r2SCAN+rVV10 gives a surface Zn atom (bonded to 2 O and 2 F, and to Cl of the adsorbate; 2.6 Å below the adsorbate-free surface's top heavy atom) beside reacted TiCl4 (split into Cl3Ti (on F, O and Zn) and Cl (on Zn)) on fluorinated wurtzite ZnO(10-10), with 11.9 F per nm² (coverage 0.75 per nm²) (remark: the surface is metastable, as it has a lower form; other products may be lower) a minimum bond distance r_min(Zn–O) of 1.99 Å, a longest Zn–O bond length of 2.01 Å, a minimum bond distance r_min(Zn–F) of 2.01 Å, a longest Zn–F bond length of 2.03 Å and a length of the Zn-Cl bond to the adsorbed species of 2.39 Å.